gas-phase ion-pair formation e⁻ + Ir(MeCp)(C2H4) → Ir(MeCp)⁻ + C2H4⁺ + e⁻
functional: B2GP-PLYP-D3(BJ)//ωB97X-D3(BJ)
remark: not checked against measurements
Eth (thermochemical, 0 K): 12.42 eV

PF3* → PF2* + F* step on ruthenium/silicon-terminated CsCl-type RuSi(110)
functional: RPBE//rev-vdW-DF2
remark: not checked against measurements
ΔEr (each adsorbed species calculated separately): 0.04 eV

solid Mo(C5H4tBu)2Cl2, molecular crystal, space group P21
functional: r2SCAN-D4//rev-vdW-DF2
remark: the same calculation in rev-vdW-DF2 missed its lab check on differences between like compounds; melting and decomposition are ignored; this method overstates metal-organics' vapor pressures, on average over tenfold
common logarithm of the equilibrium vapor pressure in Pa at 25 °C: -7.6
common logarithm of the equilibrium vapor pressure in Pa at 225 °C: 2.2
common logarithm of the equilibrium vapor pressure in Pa at 275 °C: 3.5
common logarithm of the equilibrium vapor pressure in Pa at 325 °C: 4.6
T_sub at a vapor pressure of 1 Torr: 497 K

the first intermediate in the aqueous cleavage of the Si-O bond of Si(OSiH3)2(NH2)-OSiH3 (a cluster model of silicon oxynitride) by water (helped by H3PO4), 3 further explicit waters, etchant at 1 mol/L, associative path; at this point: adduct
functional: B3LYP-D4/C-PCM
d(Si–O) for the bond to the leaving group: 1.632 Å